Simulation summary

Sc2AgZn (Pmma, orthorhombic) by DFT-r2SCAN -> nearest neighbours (Sc–Zn) 2.85 Å, nearest neighbours (Sc–Ag) 2.92 Å
Cs5RbAu2O (I4mm, tetragonal) by DFT-r2SCAN -> nearest neighbours (Cs–O) 2.73 Å, nearest neighbours (Rb–O) 2.75 Å, nearest neighbours (Cs–Au) 4.06 Å
K4Zn2SnGe (Amm2, orthorhombic) by DFT-r2SCAN -> nearest neighbours (Zn–Ge) 2.39 Å, nearest neighbours (Zn–Sn) 2.59 Å, nearest neighbours (K–K) 3.50 Å, nearest neighbours (K–Ge) 3.60 Å
G-phase Sc6Ni7Al16 by DFT-r2SCAN -> nearest neighbours (Ni–Al) 2.46 Å, nearest neighbours (Sc–Al) 2.87 Å
Hf4V2Ga3C3 (C2/c) by DFT-r2SCAN -> nearest neighbours (V–C) 2.06 Å, nearest neighbours (Hf–C) 2.24 Å, nearest neighbours (Ga–Ga) 2.66 Å
Ta5VRh2 (P-4m2, tetragonal) by DFT-r2SCAN -> nearest neighbours (Ta–V) 2.52 Å, nearest neighbours (Ta–Ta) 2.55 Å, nearest neighbours (Ta–Rh) 2.81 Å
YbHf2H7 (I4mm) by DFT-r2SCAN -> nearest neighbours (Hf–H) 1.97 Å, nearest neighbours (H–H) 2.10 Å, nearest neighbours (Yb–H) 2.26 Å
CoNiPd (I4mm, tetragonal) by DFT-r2SCAN -> nearest neighbours (Co–Ni) 2.45 Å, nearest neighbours (Pd–Pd) 2.61 Å
Ag2MgAsSe4 (I-4, tetragonal) by r2SCAN+rVV10 -> nearest neighbours (As–Se) 2.48 Å, nearest neighbours (Mg–Se) 2.57 Å, nearest neighbours (Ag–Se) 2.62 Å
ZnRu2(NH3)6Br7 (P21/m, monoclinic) by r2SCAN+rVV10 -> nearest neighbours (N–H) 1.02 Å, nearest neighbours (Ru–N) 2.09 Å, nearest neighbours (Zn–Br) 2.39 Å, nearest neighbours (Ru–Br) 2.54 Å
SrLaPt2In4 (Amm2) by DFT-r2SCAN -> nearest neighbours (Pt–In) 2.79 Å, nearest neighbours (La–Pt) 3.08 Å, nearest neighbours (Sr–Pt) 3.08 Å
AcTeCl (P4/nmm) by r2SCAN+rVV10 -> nearest neighbours (Ac–Cl) 3.11 Å, nearest neighbours (Ac–Te) 3.39 Å
CaLa2Ni4Ga2 (C2/m, monoclinic) by DFT-r2SCAN -> nearest neighbours (Ni–Ga) 2.38 Å, nearest neighbours (Ca–Ni) 2.82 Å, nearest neighbours (La–Ni) 2.88 Å
Ba2Cu2UTe5 (C2/m, monoclinic) by r2SCAN+rVV10 -> nearest neighbours (Cu–Te) 2.59 Å, nearest neighbours (U–Te) 3.04 Å, nearest neighbours (Ba–Te) 3.38 Å
Mg2MnVO6 (P1) by r2SCAN+U -> nearest neighbours (V–O) 1.77 Å, nearest neighbours (Mn–O) 1.85 Å, nearest neighbours (Mg–O) 2.00 Å
Li5SnAs3 (C2/c, monoclinic) by DFT-r2SCAN -> nearest neighbours (Sn–As) 2.57 Å, nearest neighbours (Li–As) 2.61 Å